First-principles data

When a surface Ir atom (bonded to O and 9 Ir, and to W of the adsorbate; 1.1 Å below the adsorbate-free surface's top heavy atom; one of 2 alike) beside reacted W(CO)6 (split into C4O4W (on Ir and O) and 2 × CO (on Ir)) on Ir(111), with a quarter layer of O in fcc hollows (2×2) (coverage 0.98 per nm²) is calculated with RPBE ΔSCF on r²SCAN+rVV10 geometries (remark: its lab check passed, but had no case like this; other products may be lower), the E_B(Ir 4f7/2) (E_F = 0, calibrated to one experimental line) is 60.72 eV and the iridium 4f7/2 core-electron binding energy shift (ΔCEBE) from the same level in the substrate is -0.09 eV.

When a Hf atom (bonded to 4 Cl, and to 2 N of the surface) of intact adsorbed HfCl4 on Si(100)-(2×1), with one NH2 and one H on each dimer, and every NH2 on the same side of the row (coverage 0.85 per nm²) is calculated with HSE06 ΔSCF on r²SCAN+rVV10 geometries (remark: its lab check passed, but had no case like this; its calibration, in a metal, may not carry over; less sure, as electrons probably drifted into a level that the hole pulls down; less sure for a transition metal in a compound), the binding energy E_b of the hafnium 4f7/2 level with respect to the vacuum level of the surface without adsorbates (calibrated to one measured line) is 21.21 eV.

We ran rev-vdW-DF2 on r²SCAN+rVV10 geometries on the reaction Si-N + H2 → Si-H + H-N of one molecule with one Si-N bond in a-SiOCN (11 at.% H, Si40O40N18C10H14 supercell) (at one 1.75 Å bond picked for a low product, with the attacked Si bonded to 2 O and 2 N, and the leaving N to 3 Si at angles of 125° and 126° to the bond) (remark: the same calculation in r2SCAN+rVV10 missed its lab check on reaction energies; the glass is a bond-switching model) and found that its overall reaction energy from the free gas molecule and guest-free glass to the product (negative if downhill) is -0.13 eV.

We ran transition-state theory on optB88-vdW//r²SCAN+rVV10 on the reaction MoF6 → MoF5* + F* on Al2O3 (amorphous, bare surface) (1.11 nm² cell, gas at 10 Pa) (remark: r2SCAN+rVV10 missed its lab check on sticking probabilities; a higher saddle may lie on the way; one patch of a glass that a learned potential made; the adsorbed molecule has a nearly broken bond; the product can fall back, so it assumes a further step that takes 1 s) and found that its log₁₀ of the net reaction rate per surface site (s⁻¹) at 150 °C, side reactions ignored is 2.7, its log₁₀ of the net reaction rate per surface site (s⁻¹) at 250 °C, side reactions ignored is 2.5, its log₁₀ of the net reaction rate per surface site (s⁻¹) at 350 °C, side reactions ignored is 2.3 and its log₁₀ of the net reaction rate per surface site (s⁻¹) at 450 °C, side reactions ignored is 2.2.

We ran r²SCAN+rVV10 on r²SCAN geometries on an Cd atom dissolved interstitially in amorphous SiO2 (mean over cells' lowest sites) (remark: not checked against measurements; a learned potential made the glass) and found that its transition level ε(2+/1+) measured from the VBM is 1.89 eV and its transition level ε(1+/0) measured from the VBM is 2.50 eV.

We ran r²SCAN+rVV10 on the reaction Si-O + H2O → Si-OH + H-O of one molecule with one Si-O bond in amorphous Zn2SiO4 (at one 1.62 Å bond picked as typical, with the attacked Si bonded to 4 O, and the leaving O to 1 Si and 2 Zn at angles of 120° and 141° to the bond, before the molecule comes) (remark: a learned potential made the glass) and found that its attacked-Si Bader charge is 3.23 e and its leaving O Bader charge is -1.49 e.

When BN adsorbed on the Mo(110) surface is calculated with rev-vdW-DF2 (remark: this method missed its lab check), the formation energy w.r.t. BH3(g) + NH3(g) + H2(g) is -2.40 eV.

When gaseous Sn(OMe)2 is calculated with PBE0-D3(BJ), the minimum Sn-O distance from the central atom to a ligand is 1.964 angstrom, the max. Sn-O bond length (central atom to ligand) is 1.986 angstrom, the central Sn atomic charge from intrinsic atomic orbitals is 0.96 e and the q(Sn) of the central atom from Bader analysis is 1.31 e.

We ran LC-ωPBE-D3(BJ)/SMD//B3LYP-D4 on the aqueous oxidation of the Si-Si bond of SiH3-SiH3 (a cluster model of silicon) by peracetic acid with HF (3 further explicit waters, etchant at 1 mol/L, its parts already together, one-step oxidation) (remark: this method missed its lab check) and found that its reactant-complex free energy at 25 °C, referenced to the free reactants is 22.2 kJ mol⁻¹, its Gibbs energy of the transition state relative to the separated reactants (2 Si-O bonds form, Si-Si breaks, O-O breaks and 4 H transfers, 25 °C) is 135.1 kJ/mol and its product-complex free energy at 25 °C, referenced to the free reactants is -474.3 kJ mol⁻¹.

When a Br atom (bonded to Ge of the surface) of reacted HBr (split into Br (on Ge) and H (on Ge)) on adsorbate-free Ge(100) with buckled Ge-Ge dimers in a p(2×2) arrangement (coverage 0.78 per nm²) is calculated with PBEsol ΔSCF on r²SCAN+rVV10 geometries (remark: its lab check passed, but had no case like this; other products may be lower), the binding energy E_b of the bromine 3d5/2 level with respect to the vacuum level of the surface without adsorbates (calibrated to one measured line) is 73.42 eV.

When the initial uptake of MoCl5 after the inhibitor benzotriazole (100 Pa; a full layer wherever it stays) on clean Mo(110) vs. amorphous SiO2 with 4.1 OH/nm² (precursor at 10 Pa) is calculated with transition-state theory on optB88-vdW//r²SCAN+rVV10 (no better than guessing on published processes) (remark: r2SCAN+rVV10 missed its lab check on sticking probabilities; first steps on ideal surfaces, not a film's selectivity; one patch of a glass that a learned potential made; the slab has a lower form; this approach missed its lab check on selectivity; uptake on Mo(110) may be too high; uptake on SiO2 may be too low), the log10 of the relative uptake rate on Mo(110) versus SiO2 at 250 °C is 3.2 and the log10 of the relative uptake rate on Mo(110) versus SiO2 at 400 °C is 3.6.

We ran RPBE//rev-vdW-DF2 on CFCO adsorbed on the Rh(211) surface (remark: the same calculation in rev-vdW-DF2 missed its lab check) and found that its E_f (vs. H2O(g), CH4(g), HF(g), H2(g)) is 3.94 eV.